First-principles data

Sb4SeSTe4 (Pm) / rev-vdW-DF2 / average volume per atom: 30.8 Å³/atom